With DFT-r2SCAN, we obtain for Ti<sub>3</sub>Zn<sub>2</sub>In (No. 123) a compression modulus of 109 GPa.
With DFT-r2SCAN, we obtain for Ca3IrAl3Ge2 (P-62m) a theoretical band gap of 0.00 eV.